Compound & Symmetry & Case & Functional & Remark & Result & experimental value \\
\hline
LaNi$_{2}$GeN & C2/c, #15 & neutral Ge monovacancy (VGe), calculated in a cell of 30 atoms & DFT (PBEsol) & - & density of electronic states g(E) within roughly 0.4 eV on either side of the Fermi level 0.714 states/eV per atom & - \\
RaO & P6$_{3}$/mmc, #194 & - & PET-MAD-S 1.6 (machine-learned potential) & - & V/N 23 A^3/atom & - \\
CsEuS$_{2}$ & R$\bar{3}$m, #166 & - & DFT (PBEsol) & - & density of electronic states g(E) within roughly 0.2 eV on either side of the Fermi level 1.082 states/eV per atom; average Fermi velocity 1.313 10⁵ m/s; degree of spin polarisation around E$_{F}$ 99.99 %; largest on-site spin moment 6.212 μ_B & - \\
Sn$_{2}$S$_{3}$ & - & 2D sheet & rev-vdW-DF2 & - & electron affinity 4.8 eV & - \\
Zr$_{2}$ZnAl & - & slab model of the (100) surface, film thickness ca. 11 Å, Miller indices {110} in the underlying tetragonal lattice, In substitution at the outermost Al positions & AM05 & - & density of electronic states g(E) within roughly 0.2 eV on either side of the Fermi level 0.915 states/eV per atom & - \\
La$_{2}$Au$_{3}$GaAl$_{4}$ & P$\bar{4}$m2, #115 & - & DFT (r2SCAN) & - & K$_{0}$ 98 GPa & - \\
(100)-oriented BaPt$_{4}$Si$_{4}$ surface & I4/m, #87 & 4.2 Å thick layer & DFT (r2SCAN) & - & surface energy γ 1.2 J m-2 & - \\
Ca$_{2}$IrO$_{4}$ & Cmmm, #65 & neutral native Ca interstitial (Ca$_{i}$), calculated in a cell of 28 atoms & DFT (r2SCAN) & - & maximum displacement of a host atom from its unrelaxed position 0.145 Å & - \\
(111)-oriented Y$_{6}$Al$_{2}$C surface & Fm$\bar{3}$m, #225 & 22.1 Å thick layer & DFT (PBEsol) & - & density of electronic states g(E) within roughly 0.2 eV on either side of the Fermi level 0.698 states/eV per atom & - \\
zircon-type HfSiO$_{4}$ & - & substitutional Au on the Si site (AuSi), 1 of 6 replaced & vdW-DF-C09 & - & calculated largest energy gap near the Fermi level 2.282 eV; calculated energy of the lowest unoccupied state relative to the highest occupied state 0.113 eV & undoped HfSiO4 (amorphous): band gap = 6.0 eV \\
PbI2 & - & Ag substituting for Pb in a sheet, 1 in 12 & DFT (r2SCAN) & - & unit cell dimension a 4.594 Å; z$_{max}$ − z$_{min}$ of the atomic positions 3.758 Å; mean dopant-site bond length (CN = 6) 3.005 Å; relative change in area per atom -1.393 % & - \\
MoWCo$_{3}$Pt$_{4}$ & Cm, #8 & - & DFT (r2SCAN) & doubtful & arithmetic mean of the Voigt and Reuss shear moduli 116.0 GPa; Young's modulus E in the Hill approximation 302.0 GPa; largest normal-mode wavenumber at the simulation cell's Brillouin-zone center 237.9 cm-1; Poisson's ratio ν$_{H}$ in the Hill approximation 0.302; longitudinal wave velocity of the polycrystalline aggregate 4.982 km/s; shear sound speed (polycrystalline) 2.654 km/s & - \\
(001)-oriented ZnVO$_{3}$ surface & P$\bar{1}$, #2 & 10.0 Å thick layer & DFT (PBEsol) & - & VBM depth below vacuum 4.8 eV & - \\
Be4SeTe3 & P-4m2 & P substituting for Te (site 1 of 2), 1 in 24 & MS1 & doubtful: it includes the strain energy of another functional's geometry & substitution energy E$_{sub}$ 1.0 eV & - \\
Mn$_{2}$Ni$_{3}$Ge & R$\bar{3}$m, #166 & neutral Ni antisite on the Ge site (NiGe), calculated in a cell of 24 atoms & DFT (r2SCAN) & - & average nearest-neighbor outward relaxation at the defect site 0.006 Å; maximum displacement of a host atom from its unrelaxed position 0.088 Å & - \\
(10$\bar{1}$0)-oriented Pd$_{5}$Zn surface & P$\bar{6}$2m, #189 & 12.3 Å thick layer & DFT (LDA) & doubtful: it includes the strain energy of another functional's geometry & surface energy γ 2.3 J m-2 & - \\